We ran HSE06 on neutral As on the Sb site (site 2 of 5) in Ga₅Al₂As₂Sb₅ (P1, No. 1) (28-atom cell, from the pure elements) (remark: doubtful: it includes the strain energy of another functional's geometry) and found that its energy of formation is -0.41 eV.
We ran r²SCAN+D3(BJ)-ATM on a neutral Mg vacancy (site 3 of 3) in Mg3Cd3S2Te4 (P1) (36-atom cell, from the pure elements) and found that its energy of formation is 4.59 eV.
We ran SOGGA on a neutral vacancy on the P sublattice in In₄Al₂P₃As₃ (R3, No. 146) (24-atom cell, from the pure elements) and found that its energy of formation is 2.83 eV.
When a neutral C interstitial in Ta2V2CN3 (P3m1) (32-atom cell, from the pure elements) is calculated with PBEsol, the energy of formation is 1.19 eV.
When a neutral vacancy on the Mn sublattice in a sheet of CdMn₂Br₆ (36-atom cell, from the pure elements) is calculated with MACE-MPA-0 (machine-learned potential), the energy of formation is 1.58 eV.
When a neutral vacancy on the Pt sublattice (site 1 of 3) in Sr₂Pt₄Ga₃Sn (P4̄m2, No. 115) (30-atom cell, from the pure elements) is calculated with PBEsol, the energy of formation is 1.20 eV.
When neutral Te on the Sc site (site 2 of 3) in Sc₅SbTe₅ (P1̄, No. 2) (33-atom cell, from the pure elements) is calculated with PBEsol, the energy of formation is 3.13 eV.
When neutral Al on the Y site (next to 1 Al and 7 Zn) in Y₆Zn₅Al (Cmmm, No. 65) (36-atom cell, from the pure elements) is calculated with PET-OMAD-S (machine-learned potential), the energy of formation is 0.58 eV.
When a neutral vacancy on the O sublattice (site 3 of 4) in Ba₂Ti₅O₉ (P4/mmm, No. 123) (32-atom cell, from the pure elements) is calculated with r²SCAN, the energy of formation is 5.74 eV.
We ran PET-OMat-S (machine-learned potential) on a neutral Zr vacancy in Sc2ZrAl6 (P6/mmm) (54-atom cell, from the pure elements) and found that its energy of formation is 2.45 eV.
We ran HSE06 on a neutral Ge-on-Ga antisite in LaZn2GaGe (P4/nmm) (40-atom cell, from the pure elements) (remark: doubtful: it includes the strain energy of another functional's geometry) and found that its energy of formation is 0.41 eV.
We ran BEEF-vdW on a neutral Te vacancy in Ca2TeO5 (C2/c) (32-atom cell, from the pure elements) (remark: doubtful: it includes the strain energy of another functional's geometry) and found that its energy of formation is 8.46 eV.
When neutral C at an interstitial site in ZrPd₁₄Au (P4/mmm, No. 123) (32-atom cell, from the pure elements) is calculated with PET-OMat-S (machine-learned potential), the energy of formation is 0.47 eV.
When a neutral Ag-on-Cu antisite in AgCuGa (P-6m2) (36-atom cell, from the pure elements) is calculated with SevenNet-0 (machine-learned potential), the energy of formation is 0.03 eV.
We ran SevenNet-l3i5 (machine-learned potential) on a neutral vacancy on the Ta sublattice (site 1 of 2) in HfTa₂Nb₃C₆ (P3m1, No. 156) (48-atom cell, from the pure elements) and found that its energy of formation is 5.12 eV.
When a neutral vacancy on the Sb sublattice in Sr₃SbBr₃ (Pm3̄m, No. 221) (28-atom cell, from the pure elements) is calculated with r²SCAN+D3(BJ) (remark: doubtful: it includes the strain energy of another functional's geometry), the energy of formation is 4.52 eV.
We ran SevenNet-l3i5 (machine-learned potential) on a neutral S interstitial in TaW3S7Te (P3m1) (36-atom cell, from the pure elements) (remark: doubtful: it includes the strain energy of another functional's geometry) and found that its energy of formation is 1.17 eV.
When a neutral H interstitial in MnAu9Ag2 (P4/mmm) (24-atom cell, from the pure elements) is calculated with vdW-DF-C09 (remark: not the ground state; doubtful: it includes the strain energy of another functional's geometry), the energy of formation is 0.77 eV.
When a neutral vacancy on the Y sublattice (14-fold site) in Y₄Ag₂InGa (R3̄m, No. 166) (32-atom cell, from the pure elements) is calculated with r²SCAN+SOC (remark: doubtful: it includes the strain energy of another functional's geometry), the energy of formation is 1.94 eV.
We ran HSE06 on a neutral vacancy on the Sn sublattice in Zn₃Sn₂O₇ (Cmc2₁, No. 36) (48-atom cell, from the pure elements) (remark: doubtful: it includes the strain energy of another functional's geometry) and found that its energy of formation is 11.45 eV.
We ran optPBE-vdW on a neutral vacancy on the Zn sublattice in MgCdZnSe₃ (P3m1, No. 156) (54-atom cell, from the pure elements) (remark: doubtful: it includes the strain energy of another functional's geometry) and found that its energy of formation is 3.16 eV.
When a neutral Sn-on-Bi antisite in Au2Ag2SnBi (I4mm) (30-atom cell, from the pure elements) is calculated with HSE06 (remark: doubtful: it includes the strain energy of another functional's geometry), the energy of formation is -0.18 eV.
When a neutral vacancy on the Ru sublattice in MoRu₄Al₃ (P4/mmm, No. 123) (32-atom cell, from the pure elements) is calculated with HSE06 (remark: doubtful: it includes the strain energy of another functional's geometry), the energy of formation is 2.97 eV.
We ran MACE-MPA-0 (machine-learned potential) on a neutral Rh vacancy in ZrMnRh2 (P4/mmm) (32-atom cell, from the pure elements) (remark: not the ground state) and found that its energy of formation is 2.10 eV.